Computed values

formula; method; remark; result
ZrS2 (0001)/MoSe2 (0001); r2SCAN+rVV10; -; "interfacial work of separation 0.275 J/m^2; minimum interfacial distance 3.49 Å; interfacial dipole 0.127 eV"
Cmc21 Ag2GeS3(110) on Pm-3m BaSnO3(100); r2SCAN+rVV10; -; "interfacial work of separation 0.994 J/m^2; minimum interfacial distance 1.79 Å; interfacial dipole 0.856 eV"
Sb2Se3 (100)/tetragonal BaTiO3 (100); r2SCAN+rVV10; -; "interfacial work of separation 0.436 J/m^2; minimum interfacial distance 2.63 Å; interfacial dipole -0.462 eV"
K3P (10-10)/ZnO (11-20); r2SCAN+rVV10; -; "interfacial work of separation 0.834 J/m^2; minimum interfacial distance 2.34 Å; interfacial dipole -2.37 eV"
SiGe (110)/CuGaSe2 (110); r2SCAN+rVV10; -; "interfacial work of separation 1.83 J/m^2; minimum interfacial distance 2.31 Å; interfacial dipole 0.311 eV"
BeS (110)/CuInSe2 (110); r2SCAN+rVV10; -; "interfacial work of separation 0.201 J/m^2; minimum interfacial distance 3.32 Å; interfacial dipole -0.00897 eV"
P63mc CdS(11-20) on Pnma Ca2Sn(100); r2SCAN+rVV10; -; "interfacial work of separation 1.36 J/m^2; minimum interfacial distance 2.66 Å; interfacial dipole 1.70 eV"
RbSmSe2 (10-14)/rhombohedral Al2O3 (0001); r2SCAN+rVV10; -; "interfacial work of separation 1.17 J/m^2; minimum interfacial distance 2.40 Å; interfacial dipole -0.0877 eV"
PbZrO3 (001)/InP (100); r2SCAN+rVV10; -; "interfacial work of separation 1.17 J/m^2; minimum interfacial distance 2.12 Å; interfacial dipole -0.441 eV"
Tl (10-10)/Ag2GeO3 (010); r2SCAN+rVV10; this method failed a lab check: work of separation; interfacial work of separation 1.43 J/m^2
Fm-3m Au(100) on I4/mmm Ca4P2O(001); r2SCAN+rVV10; this method failed a lab check: work of separation; interfacial work of separation 1.46 J/m^2
BaO2 (001)/hexagonal GaN (10-10), coincidence cell 2; r2SCAN+rVV10; -; "interfacial work of separation 0.724 J/m^2; minimum interfacial distance 2.05 Å; interfacial dipole -1.40 eV"
hexagonal La (0001)/NiB (111); r2SCAN+rVV10; -; "interfacial work of separation 3.18 J/m^2; minimum interfacial distance 2.56 Å; CPD -1.95 eV"
LaPd3 (110)/LiCoO2 (10-14); r2SCAN+rVV10; this method failed a lab check: work of separation; interfacial work of separation 1.83 J/m^2
InSb (110)/SnSe (100) (Pnma), coincidence cell 2; r2SCAN+rVV10; -; "interfacial work of separation 0.271 J/m^2; minimum interfacial distance 3.11 Å; interfacial dipole -0.113 eV"
LaZn5 (0001)/ilmenite-type CaSnO3 (0001); r2SCAN+rVV10; this method failed a lab check: work of separation; interfacial work of separation 1.15 J/m^2
NaErS2 (10-14)/BaSnO3 (110); r2SCAN+rVV10; -; "interfacial work of separation 0.940 J/m^2; minimum interfacial distance 2.17 Å; interfacial dipole 0.253 eV"
NdB6 (111)/Cu (111); r2SCAN+rVV10; -; "interfacial work of separation 2.24 J/m^2; minimum interfacial distance 2.05 Å; CPD -0.806 eV"
I41/amd TiO2(112) on P4bm Ba2TiSi2O8(100); r2SCAN+rVV10; -; "interfacial work of separation 0.761 J/m^2; minimum interfacial distance 1.95 Å; interfacial dipole 2.41 eV"
C2/m ZnV2O6(10-1) on P63/mmc MoTe2(0001), fit 2; r2SCAN+rVV10; -; "interfacial work of separation 0.377 J/m^2; minimum interfacial distance 3.17 Å; interfacial dipole 0.558 eV"
Pm-3n Mo3Ge(111) on P63/mmc Zr2N2S(0001); r2SCAN+rVV10; this method failed a lab check: work of separation; interfacial work of separation 2.71 J/m^2
BAs (110)/PdS (101), coincidence cell 2; r2SCAN+rVV10; -; "interfacial work of separation 1.44 J/m^2; minimum interfacial distance 1.90 Å; interfacial dipole -0.420 eV"
double-layer LuTe3; r2SCAN+rVV10; this method failed a lab check: work of separation; work of adhesion 0.385 J/m^2
MoP2 (010)/AgCu2PS4 (110); r2SCAN+rVV10; this method failed a lab check: work of separation; interfacial work of separation 0.474 J/m^2
Fm-3m Pt(100) on C2/m Ta2Te3(20-1); r2SCAN+rVV10; -; "interfacial work of separation 1.62 J/m^2; minimum interfacial distance 2.52 Å; CPD 0.995 eV"
FeRh (110)/Cu (110), coincidence cell 4; r2SCAN+rVV10; -; "interfacial work of separation 3.33 J/m^2; minimum interfacial distance 2.38 Å; CPD 0.430 eV"
Mo (110) bonded to YTaO4 (010) (M′-fergusonite type); r2SCAN+rVV10; this method failed a lab check: a work of adhesion's change between two substrates; "interfacial work of separation 1.37 J/m^2; adhesion work (no more than twice the surface energy of the metal) 1.37 J/m^2; wetting angle θ 126 °"
Si (100)/ZnGa2O4 (100); r2SCAN+rVV10; -; "interfacial work of separation 2.71 J/m^2; minimum interfacial distance 1.62 Å; interfacial dipole -0.232 eV"
Fm-3m BaSe(100) on Ibam Ba2ZnAs2(010); r2SCAN+rVV10; -; "interfacial work of separation 0.841 J/m^2; minimum interfacial distance 3.24 Å; interfacial dipole 0.236 eV"
Fm-3m Au(100) on Fm-3m LiF(100), fit 2; r2SCAN+rVV10; this method failed a lab check: work of separation; interfacial work of separation 0.413 J/m^2
Pt (001) bonded to ZrO2 (110) (polar orthorhombic hafnia structure); r2SCAN+rVV10; this method failed a lab check: a work of adhesion's change between two substrates; "interfacial work of separation 1.68 J/m^2; adhesion work (no more than twice the surface energy of the metal) 1.68 J/m^2; wetting angle θ 109 °"
NiTe2 (0001)/WC (11-20); r2SCAN+rVV10; -; "interfacial work of separation 1.77 J/m^2; minimum interfacial distance 2.21 Å; CPD -0.133 eV"